MoSn2S6 (molybdenum tin sulfide) in C2/m was studied in DFT-LDA, where its net moment equals 0.00 μB per atom.
MnFeC2O6 in R-3 was studied in DFT (PBE), where its net moment equals 0.10 μB per atom.